Simulation summary

1. ordered AgCd0.5Zn1.5GaS4 (P1): r2SCAN CBM effective mass 0.20 m₀
2. Cu2Li2O6Te (C2/m): r2SCAN CBM effective mass 20.00 m₀
3. ordered ZnTe0.5S0.5 (P-4m2): r2SCAN CBM effective mass 0.18 m₀
4. double perovskite Ba2IrO6Y: HSE06 CBM effective mass 1.10 m₀
5. Al2N4Sr3 (Pnna): r2SCAN CBM effective mass 0.39 m₀
6. C11H13N3O9Zn (P-1): r²SCAN+rVV10 CBM effective mass 8.00 m₀
7. m-GaTe: r²SCAN+rVV10 CBM effective mass 0.28 m₀
8. MgO7P2V (P-1): r²SCAN+U CBM effective mass 0.51 m₀